Crystal; Space group; Case; Method; Remark; Electron band mass [m_e]
SnGe7SSe7; Pm; +1.5% uniaxial strain along [001]; rVV10; doubtful; 0.32
Ge2HfN4; Pm; -; DFT-PBE; -; 0.29
Y2PF3; Cmmm; at 4 GPa; DFT-PBEsol; -; 0.87
HfSiO4; P-3m1; -; TPSS; -; 0.81
SnHfS4; P-3m1; at 1 GPa; LDA+SOC; -; 0.41
Ti3Lu4O12; R-3; -2% biaxial strain in the (0001) plane; DFT-PBEsol; doubtful; 1.57
Cd4SSeTe2; Pm; at 1 GPa; PW91; -; 0.06
Cu3AgO2; Cmce; +2% biaxial strain in the (001) plane, other dimensions held; DFT (LDA); -; 0.92